Calculated properties

Hf2CuIn (I4/mmm) by PET-OMat-S (machine-learned potential) -> G_VRH 47.90 GPa, VRH-averaged elastic modulus E 125.0 GPa, C11 157.6 GPa, C12 70.83 GPa, C13 90.43 GPa, C33 141.8 GPa
Ba2TiFeO6 (Fm-3m), neutral Fe vacancy, 40-atom cell by r2SCAN -> near-Fermi-level density of states (DOS, window half-width ≈ 0.4 eV) 0.188 states/eV per atom, maximum atom-resolved spin moment 2.595 μB
CaCo4In6(001) slab (I-42m), 4.8 Å film by HSE06 -> work function Φ 4.07 eV
BaMgPt2Al(100) slab (I-4m2), 8.6 Å film by HSE06 -> work function Φ 3.26 eV